## CH₂C(CH)N surface species on a CoSi₂(111) slab with silicon termination
rev-vdW-DF2 results
shortest bond from adsorbate C to surface Si: 1.82 Å
shortest bond from adsorbate C to surface Co: 2.16 Å
shortest bond from adsorbate N to surface Si: 1.76 Å
shortest bond from adsorbate N to surface Co: 2.04 Å
longest C-H bond length within the adsorbate: 1.10 Å
longest C-C bond length within the adsorbate: 1.48 Å

## CHCCCHC on the silicon-terminated (021) surface of C49-phase TiSi₂ (lattice parameters a < c < b)
rev-vdW-DF2 results
remark: the surface itself rearranges
shortest bond from adsorbate C to surface Si: 1.86 Å
shortest bond from adsorbate C to surface Ti: 2.17 Å
longest C-C bond length within the adsorbate: 1.47 Å
C-H bond length within the adsorbate: 1.10 Å

## HCN adsorbed on the silicon-terminated (112) face of tetragonal MoSi₂ already carrying 16.9 silicon adatoms per square nanometer, 1.24 nm² cell
rev-vdW-DF2 results
remark: the surface itself rearranges; the layer rearranges into a lower form than its reference; the layer has a lower arrangement that the search missed
shortest bond from adsorbate C to surface Si: 1.95 Å
shortest bond from adsorbate N to surface Si: 1.76 Å
C-H bond length within the adsorbate: 1.11 Å
C-N bond length within the adsorbate: 1.28 Å

## CHCHCHCC adsorbed on the (111) face of NiSi terminated by both nickel and silicon and already bearing 13.0 silicon adatoms per square nanometer, 1.16 nm² cell
rev-vdW-DF2 results
shortest bond from adsorbate C to surface Si: 1.82 Å
longest C-C bond length within the adsorbate: 1.42 Å
longest C-H bond length within the adsorbate: 1.10 Å